Simulation summary

formula & space group & method & result \\
\hline
W$_{3}$Cu$_{2}$Al$_{4}$ & C222 & TPSS & DOS near E$_{F}$ (about ±0.2 eV) 0.746 states/eV per atom \\
niobium monocarbide & R3m & optB88-vdW & DOS near E$_{F}$ (about ±0.2 eV) 0.453 states/eV per atom; avg. Fermi velocity v$_{F}$ 2.936 10⁵ m/s \\
titanium nitride & P6$_{3}$/mmc & DFT (PBE) & DOS near E$_{F}$ (about ±0.2 eV) 0.374 states/eV per atom \\
AuGe2 & Fm-3m & DFT (PBE) & DOS near E$_{F}$ (about ±0.2 eV) 0.523 states/eV per atom; avg. Fermi velocity v$_{F}$ 8.647 10⁵ m/s \\
1T-NbSe2 & P-3m1 & DFT-LDA & DOS near E$_{F}$ (about ±0.2 eV) 0.523 states/eV per atom; avg. Fermi velocity v$_{F}$ 5.342 10⁵ m/s \\
In$_{2}$NAs & R3m & DFT-LDA & DOS near E$_{F}$ (about ±0.2 eV) 0.178 states/eV per atom; avg. Fermi velocity v$_{F}$ 3.885 10⁵ m/s \\
MnFe$_{2}$CoB$_{2}$ & Cm & DFT (PBEsol) & DOS near E$_{F}$ (about ±0.2 eV) 0.716 states/eV per atom; electron spin polarization in an energy window around E$_{F}$ 2.68 %; highest spin moment of any atom 1.764 Bohr magnetons \\
LiTlGe & P63mc & DFT (PBEsol) & DOS near E$_{F}$ (about ±0.2 eV) 0.182 states/eV per atom \\